DFT results

Within r2SCAN on r2SCAN+rVV10 geometries, one HF molecule in amorphous hydrogenated silicon carbonitride (a-SiCN:H) containing 21 at.% hydrogen (Si46N32C26H28 model) (one amorphous cell, at the diffusion path's bottleneck, nearest atom 1.75 Å from its center in the gas-free matrix, minimum penetrant–matrix distance F–H 1.82 Å) (remark: not checked against measurements; the glass is a bond-switching model; for the intact gas, which may also react with the glass; the gas reacts beyond the saddle; one of the path's saddles is unconfirmed, so the barrier may be too low) is found to have an energy barrier for permeation from the gas phase to the highest saddle point on the most favourable path through the glass of 0.50 eV and an E_a for diffusion (highest transition state on the easiest route through the glass vs. the most stable site) of 1.12 eV.
One CH4 molecule in hydrogenated amorphous silicon carbide (SiC:H) with 42% H (modelled as Si40C44H60) (at one cell's bottleneck, in a ring of 9 Si and 9 C atoms, centred 1.53 Å from the nearest atom of the undisturbed glass, closest contact H to H 1.67 Å) was studied in rev-vdW-DF2 on r2SCAN+rVV10 geometries (remark: not checked against measurements; the glass is a bond-switching model), where its energy barrier for permeation from the gas phase to the highest saddle point on the most favourable path through the glass equals 2.54 eV and its E_a for diffusion (highest transition state on the easiest route through the glass vs. the most stable site) equals 2.93 eV.
Within PBE0-D3(BJ) on r2SCAN+rVV10 geometries, one Cl2 molecule in amorphous silicon oxycarbide with 9% C and no H (modelled as Si42C10O64) (at one cell's bottleneck, in a ring of 12 Si, 2 C and 10 O atoms, centred 2.88 Å from the nearest atom of the undisturbed glass, closest contact Cl to O 2.93 Å) (remark: not checked against measurements; the glass is a bond-switching model; for the intact gas, which may also react with the glass; the top is approximate, as no saddle converged) is found to have an energy barrier for permeation from the gas phase to the highest saddle point on the most favourable path through the glass of -0.21 eV and an E_a for diffusion (highest transition state on the easiest route through the glass vs. the most stable site) of 0.37 eV.
One H2O molecule in amorphous SiO2 with one OH group per six Si atoms (Si36O75H6 model) (diffusion bottleneck of a single cell, in an Si7O7 ring, centered 2.04 Å from the closest atom of the guest-free glass, closest contact d(H–O) = 1.97 Å) was studied in rev-vdW-DF2 on r2SCAN+rVV10 geometries (remark: not checked against measurements; the glass is a bond-switching model), where its energy barrier for permeation from the gas phase to the highest saddle point on the most favourable path through the glass equals 0.19 eV and its E_a for diffusion (highest transition state on the easiest route through the glass vs. the most stable site) equals 0.84 eV.